Formula & System & Functional & Remark & Result \\
\hline
AlN (10-10) bearing one NH$_{2}$ on every topmost Al atom and one H on every topmost N atom & recoil ejection of NH from the surface, kick along the outward normal to the group NH as a whole, which has 3 N-Al bonds to the surface and whose N lies 2.61 Å below the highest atom, 0.93 nm² cell at 0 K & r²SCAN molecular dynamics & not checked against measurements; the threshold for a recoil of one of its atoms alone could be quite different & recoil energy threshold 11.1 eV; ratio of the threshold recoil energy T$_{th}$ to the fixed-atom removal energy E$_{rem}$ 1.40 \\
initially bare Al(111), then modified (added Br: 4.8 per nm²) & recoil ejection of AlBr2 from the surface, kick along the outward normal to the group AlBr2 as a whole, which has 1 Al-Al and 1 Al-Br bonds to the surface and whose Al lies 0.98 Å below the highest atom, 0.83 nm² cell at 0 K & r²SCAN molecular dynamics & this method missed its lab check on differences between elements' cohesive energies; the threshold for a recoil of one of its atoms alone could be quite different & threshold recoil energy at which the Al leaves as AlBr$_{3}$ 4.64 eV \\
reconstructed m-HfO$_{2}$(001), clean until 2.8 O per nm² were replaced by S & recoil ejection of HfS from the surface, kick along the outward normal to the group HfS as a whole with ligands that it shared with its neighbours, which has 4 Hf-O, 1 Hf-S and 1 S-Hf bonds to the surface and whose Hf lies 1.16 Å below the highest atom, 1.06 nm² cell at 0 K & r²SCAN molecular dynamics & not checked against measurements; may be off, as the trajectory didn't conserve energy well; a weaker kick sends it skimming sideways, and might free it in the end; the threshold for a recoil of one of its atoms alone could be quite different & threshold recoil energy at which the Hf leaves as HfOS 17.6 eV \\
Si0.5Ge0.5(100)-(2×1), with one H on each dimer atom, then modified (added O: 13.1 per nm²) & recoil ejection of OH from the surface, kick along the outward normal to the group OH as a whole, which has 1 O-Si bond to the surface and whose O lies 0.26 Å below the highest atom, 1.22 nm² cell at 0 K & r²SCAN molecular dynamics & not checked against measurements; the threshold for a recoil of one of its atoms alone could be quite different & recoil energy threshold 6.91 eV; ratio of the threshold recoil energy T$_{th}$ to the fixed-atom removal energy E$_{rem}$ 1.18 \\